DFT results

At the r²SCAN level, interstitial B at the Σ7 (321)[-111] symmetric tilt grain boundary in CsCl-type NiAl (segregant areal density 3.26 nm^-2) shows a minimum B–Ni separation of 1.99 angstrom, a minimum B–Al separation of 2.22 angstrom, a Bader charge of the B solute of -1.58 e and an increase in normal expansion over the pure, solute-free grain boundary of 0.17 angstrom.
At the r²SCAN level, interstitial B at the (101) twin boundary in MnP-type NiSi (0.99 solute atoms per nm²) (remark: a lower structure may exist) shows a minimum B–Ni separation of 2.02 angstrom, a minimum B–Si separation of 2.14 angstrom, a Bader charge of the B solute of -0.51 e and an increase in normal expansion over the pure, solute-free grain boundary of 0.02 angstrom.